Simulation summary

When AlB3N4 (Pmm2, #25) (under an applied pressure of 4 GPa) is calculated with PET-OMAD-S+D3(BJ) (machine-learned potential), the V/N is 9 A^3/atom. When In3NAsSb (P3m1) (-0.8% biaxial strain in the (0001) plane) is calculated with DFT (PBEsol), the V/N is 25 A^3/atom. We ran DFT (r2SCAN) on L12 Pd3Au (Pm-3m) (-2% biaxial strain in the (110) plane) and found that its V/N is 15 A^3/atom. When CoPtIr2Si4 (Pm, #6) is calculated with TPSS, the V/N is 14 A^3/atom. We ran PBE+D3(BJ) on SbTaBr8 (P2/m, #10) and found that its V/N is 31 A^3/atom. We ran DFT (PBEsol) on InAlO3 (R3c) (+2% uniaxial strain along [1-100]) and found that its V/N is 10 A^3/atom. We ran DFT (LDA) on GeSi3C3Sn (Pm, #6) (under an applied pressure of 5 GPa) and found that its V/N is 13 A^3/atom. We ran BLYP on CdCu4S5 (R3m, #160) and found that its V/N is 21 A^3/atom. When CsSnClI2 (Pmmm, #47) (under uniaxial strain of -0.5% in the [010] direction) is calculated with PET-MAD-S 1.6 (machine-learned potential), the V/N is 42 A^3/atom. We ran MACE-MPA-0 (machine-learned potential) on Hf3NbO8 (Pm-3m, #221) (under an applied pressure of 1.5 GPa) and found that its V/N is 11 A^3/atom. We ran DFT (PBEsol) on Sn4S7Te (R3m) (-1% biaxial strain in the (0001) plane) and found that its V/N is 24 A^3/atom. We ran EAM (force field) on WAg (Pmma, #51) and found that its V/N is 17 A^3/atom.